crystal	space group	functional	result
Ca3Ag3AsP2	P-62m	r2SCAN	bulk modulus 71 GPa
Y2IrCuC	P4/mmm	r2SCAN	interband ε2 (3 eV) 11; interband ε2 (5 eV) 6.7
tetragonal KSn	I4<sub>1</sub>/acd, no. 142	HSE06	computed least direct gap 1.34 eV; computed band gap with spin-orbit coupling 1.19 eV; computed least direct gap with spin-orbit coupling 1.32 eV
BaIrGa6	P4/mmm	r2SCAN	nearest neighbours (Ga–Ga) 2.57 Å; nearest neighbours (Ir–Ga) 2.58 Å; nearest neighbours (Ba–Ga) 3.36 Å
orthorhombic Mg<sub>14</sub>MnCrO<sub>16</sub>	Pmmm, no. 47	HSE06	computed band gap 2.6 eV
monoclinic Ca<sub>2</sub>Pt<sub>2</sub>Sb	C2/c, no. 15	r2SCAN	reflectance (450 nm) 44 %; reflectance (550 nm) 45 %; reflectance (633 nm) 45 %; reflectance (650 nm) 44 %
K2TeS3	P21/c	r²SCAN+rVV10 shifted to the HSE06 gap	refractive index at 589 nm (along b) 2.10; refractive index at 589 nm (at 5° from a) 2.15; refractive index at 589 nm (nearly perpendicular to the ab plane) 2.28
tetragonal LaIrPdSi<sub>2</sub>	I-4m2, no. 119	r2SCAN	nearest neighbours (Ir–Si) 2.45 Å; nearest neighbours (Pd–Si) 2.45 Å; nearest neighbours (La–Si) 3.23 Å
monoclinic Cs<sub>2</sub>MgNp<sub>2</sub>S<sub>6</sub>	C2/m, no. 12	r²SCAN+rVV10	nearest neighbours (Mg–S) 2.67 Å; nearest neighbours (Np–S) 2.70 Å; nearest neighbours (Cs–S) 3.47 Å
triclinic CdSb<sub>6</sub>S<sub>8</sub>I<sub>4</sub>	P-1, no. 2	r²SCAN+rVV10	mean electron effective mass 0.33 electron masses
orthorhombic La<sub>2</sub>CoNi<sub>2</sub>	Immm, no. 71	r2SCAN	states at the Fermi level 0.66 per eV per atom
Gd4Ni6Al23	C2/m	r2SCAN	shear modulus 71.4 GPa; Young's modulus 175 GPa; Poisson ratio 0.22; density 4.95 g/cm³; hydrostatic bulk modulus 105 GPa; universal anisotropy index 0.27
monoclinic Pb<sub>2</sub>FeO<sub>2</sub>BrCl	Cm, no. 8	r²SCAN+U+rVV10	hole mass (along b) 6.7 m_e
double perovskite Ca<sub>2</sub>LuTaO<sub>6</sub>	-	r2SCAN	energy above hull 0.0 meV/atom; cohesive energy 6.83 eV/atom; density 6.91 g/cm³; formation energy with spin-orbit coupling -3.481 eV/atom
monoclinic NaTl<sub>2</sub>AgI<sub>4</sub>	P2/m, no. 10	r²SCAN+rVV10	computed least direct gap with spin-orbit coupling 2.25 eV
tetragonal MgZr<sub>4</sub>Ir<sub>5</sub>	P4/mmm, no. 123	r2SCAN	interband ε2 (3 eV) 15; interband ε2 (5 eV) 12
rhombohedral K<sub>3</sub>Na<sub>3</sub>PbCl<sub>8</sub>	R-3m, no. 166	r²SCAN+rVV10	quadrupole coupling size (Na) 0.326 MHz; highest NQR line (Na) 0.168 MHz; field gradient Vzz (Pb) 2.36 ×10²¹ V/m²; field gradient's asymmetry (Pb) 0.00
triclinic Ca<sub>4</sub>ZrTi<sub>3</sub>Si<sub>4</sub>O<sub>20</sub>	P-1, no. 2	r2SCAN	mean electron effective mass 5.60 electron masses
tetragonal ScNbNi<sub>4</sub>Al<sub>2</sub>	P4/mmm, no. 123	r2SCAN	states at the Fermi level 0.68 per eV per atom
cubic TiCo<sub>4</sub>Al	F-43m, no. 216	r2SCAN	mean Bader charge (Ti) 1.40 e; mean Bader charge (Co) -0.66 e; mean Bader charge (Al) 1.23 e
orthorhombic MgAu<sub>8</sub>In<sub>2</sub>	Immm, no. 71	r2SCAN	field gradient Vzz (Mg) 0.35 ×10²¹ V/m²; field gradient's asymmetry (Mg) 0.32; quadrupole coupling size (Mg) 1.67 MHz; highest NQR line (Mg) 0.493 MHz; field gradient Vzz (In) -7.18 ×10²¹ V/m²; field gradient's asymmetry (In) 0.15
ScMn2Ni9	P4/mmm	r2SCAN	nearest neighbours (Ni–Ni) 2.49 Å; nearest neighbours (Mn–Ni) 2.50 Å; nearest neighbours (Sc–Ni) 2.54 Å
trigonal BaNbV<sub>2</sub>O<sub>8</sub>	P-3m1, no. 164	r2SCAN	mean spins with what they induce (Nb) 0.47 μB; mean spins with what they induce (V) 0.26 μB
rhombohedral Rb<sub>3</sub>K<sub>3</sub>MgBr<sub>8</sub>	R-3m, no. 166	r²SCAN+rVV10	electron density of states mass 0.43 m_e; effective density of conduction states at 300 K 7e+18 per cm³; distance to the next conduction band 1.51 eV; hole mass 8.1 m_e; hole density of states mass 13 m_e; effective density of valence states at 300 K 1.2e+21 per cm³